{"compound": "Si(111), with one Cl on each top Si atom", "system": "recoil ejection of SiCl from the surface, kick 50° from the outward normal at a random open azimuth to the group SiCl as a whole, which has 3 Si-Si bonds to the surface and whose Si lies 2.06 Å below the highest atom, 1.15 nm² cell at 0 K, one trajectory after a recoil of 8.811 eV", "method": "r2SCAN molecular dynamics", "vertical displacement of SiCl at 175.3 fs [angstrom]": 3.53, "vertical displacement of SiCl at 210.76 fs [angstrom]": 4.05, "vertical displacement of SiCl at 243.68 fs [angstrom]": 4.51}